Calculated properties

hybrid DFT (HSE06) gives Ac4Si3 (actinium silicide) [I-43d, no. 220] a net magnetic moment μ of 0.00 μB per atom.

DFT (r2SCAN) predicts that Zn4GeAs2S3 [I-4m2, no. 119] has a net magnetic moment μ of 0.00 μB per atom.

hybrid DFT (HSE06) predicts that half-Heusler NiScSb has a net magnetic moment μ of 0.00 μB per atom.

r²SCANh gives NdTiNbO6 (neodymium titanium niobium oxide) [P21/c, no. 14] (remark: 4f moments left out) a net magnetic moment μ of 0.00 μB per atom.

DFT (r2SCAN) gives Li2AuTaTe4 (lithium gold tantalum telluride) [P-42m, no. 111] a net magnetic moment μ of 0.00 μB per atom.

r²SCANh gives ordered K0.875Na0.125NbO2F2 [P1, no. 1] a net magnetic moment μ of 0.00 μB per atom.

DFT (r2SCAN) gives the Li-Co compound LiCo2 [Fd-3m, no. 227] a net magnetic moment μ of 1.12 μB per atom.

DFT (r2SCAN) gives ordered MgSn0.5Si0.5N2 [I-42m, no. 121] a net magnetic moment μ of 0.00 μB per atom.